DFT results

* AlB2-type TiB2: MS2 lattice constant a 3.011 Å, lattice constant c 3.234 Å; vs measured: a = 3.03 Å (hexagonal)